Ag3AuSn4Sb4 (space group P-43m); HISS; highest phonon frequency at q = 0 for the cell used in the calculation: 123.6 cm-1; enthalpy of mixing ΔH_mix from the F-43m end members AgSnSb and AuSnSb: -4.62 meV atom⁻¹
FeCo3Si4 (space group R3, #146), v_Fe^{0} center, 32-atom cell; HSE06 (remark: doubtful); net magnetic moment of the simulation cell (spin only): 10 Bohr magnetons
Ag2ZnAsSe3S (space group P1, #1); BEEF-vdW (remark: doubtful: it includes the strain energy of another functional's geometry); ΔH_f: -0.18 eV/atom
SnPb5SeTe5 (space group Pm); HSE06; theoretical band gap E_g: 0.70 eV
ordered In0.6Ga0.4Sb (100) (space group I-4m2, #119), 4.5 Å film; optPBE-vdW; ionisation energy: 4.87 eV
Ca2NI (space group P63/mmc, #194), v_N^{0} center, 32-atom cell; r²SCAN+D3(BJ) (remark: doubtful: the moment doesn't fit the electron count, so bands are partly filled on this k-mesh); net magnetic moment of the simulation cell (spin only): 0.567 Bohr magnetons; maximum site-projected spin moment: 0.022 Bohr magnetons
TaIr4Al5 (space group P4/mmm, #123); LDA (remark: doubtful: it includes the strain energy of another functional's geometry); ΔH_f: -0.82 eV/atom
BeZn2SSe2 (space group Imm2, #44); HSE06; a-axis lattice constant: 3.801 angstrom; lattice parameter b: 3.825 angstrom; unit-cell edge length c: 16.45 angstrom; theoretical density: 4.580 g/cc; mean nearest-neighbour (NN) spacing: 2.311 angstrom; shortest interatomic distance d_min: 2.193 angstrom
Zr2B (space group R3m); r²SCAN-L; density of electronic states g(E) within roughly 0.4 eV on either side of the Fermi level: 0.802 states/eV per atom
ScHf3Al8 (space group P3m1, #156), Pb_Al center (site 3 of 4), 1 in 24; MGGAC; density of electronic states g(E) within roughly 0.4 eV on either side of the Fermi level: 0.340 states/eV per atom
Sr2Bi2Cu2S4TeSe (space group Amm2, #38); r2SCAN; theoretical density: 5.755 g/cc; mean nearest-neighbour (NN) spacing: 2.589 angstrom; a-axis lattice constant: 11.01 angstrom; lattice parameter b: 4.078 angstrom; unit-cell edge length c: 13.56 angstrom; average distance d_avg from Se to the 2 nearest atoms: 2.572 angstrom
Sn2OF5 (space group C2/m), N substituting for O, 1 in 4; RS-DDH (remark: doubtful: the run may have ended in a false, metastable or unconverged electronic or spin state); theoretical width of the largest electronic gap close to E_F: 2.473 eV; theoretical HOMO-LUMO gap: 0.000 eV; maximum site-projected spin moment: 0.185 Bohr magnetons
Cu2CdSiTe4 (space group Aem2, #39); r2SCAN; a-axis lattice constant: 8.581 angstrom; lattice parameter b: 8.726 angstrom; unit-cell edge length c: 12.10 angstrom; theoretical density: 5.703 g/cc; mean nearest-neighbour (NN) spacing: 2.571 angstrom; average distance d_avg from Te to the 4 nearest atoms: 2.646 angstrom [expt.: Cu2CdSiTe4 (stannite, I-42m): density 5.86 g/cm³ (300 K, X-ray)]
IrCoSi (space group P4/nmm), Fe substituting for Ir, 1 in 8; r2SCAN (remark: doubtful: the cells may be in different spin or electronic states, so their differences needn't come from the stated change); a-axis lattice constant: 3.554 angstrom; unit-cell edge length c: 5.847 angstrom; mean distance between the dopant and its 9 nearest neighbours: 2.588 angstrom; relative change in volume per atom: 1.187 %
W3ReS2Se6 (space group Pm); r²SCAN+rVV10 (remark: doubtful: the cell's symmetry or starting geometry may have kept it from a lower structure); density of electronic states g(E) within roughly 0.4 eV on either side of the Fermi level: 0.194 states/eV per atom
VHfTaC3 (110) (space group I4mm, #107), 8.8 Å film; HSE06 (remark: doubtful: it includes the strain energy of another functional's geometry); surface energy γ: 1.28 J/m²
HfO2 (space group P42/nmc), (101) surface, 8.8 Å film; r2SCAN; ionisation energy: 7.06 eV
UH2O4 (space group Cmce), N substituting for O (2-fold site), 1 in 24; PBEsol+U; net magnetic moment of the simulation cell (spin only): 1 Bohr magnetons; maximum site-projected spin moment: 0.352 Bohr magnetons
Mg9Si5 (space group P63/m, #176), Ni_Si center (site 2 of 3), 1 in 10; PBEsol; substitution energy E_sub: 0.53 eV
Ga4N3P (space group R3m, #160); r2SCAN; density of electronic states g(E) within roughly 0.4 eV on either side of the Fermi level: 0.048 states/eV per atom
Mn2CoS6 (space group C2/m); HSE06; density of electronic states g(E) within roughly 0.4 eV on either side of the Fermi level: 0.219 states/eV per atom; spin polarisation in the vicinity of the Fermi level: 39.24 %; maximum site-projected spin moment: 3.347 Bohr magnetons
Ca3PdCu, (010) film, about 8 Å thick (on the ordered crystal's own axes), with Sr for the outermost Ca; HSE03 (remark: doubtful: this k-mesh is coarse for a metal); electron work function: 2.77 eV
Ta4Ru (100) (space group I4/m, #87), 7.2 Å film; PBEsol; density of electronic states g(E) within roughly 0.2 eV on either side of the Fermi level: 0.835 states/eV per atom
GaTaO4 (gallium tantalate) (space group Cmmm, #65), N_O center (next to 1 Ga and 2 Ta), 1 in 16; SevenNet-l3i5 (machine-learned potential); substitution energy E_sub: 4.80 eV